Computed values

According to r2SCAN, the (110) surface of chalcopyrite AgGaSe2 (I-42d) (8.4 Å film) has an electron affinity of 4.14 eV.

At the LDA level, a neutral As vacancy (next to 2 Al and 2 In) in InGaAlAs3 (Cm) (36-atom cell, from the pure elements) shows a formation energy of 2.73 eV.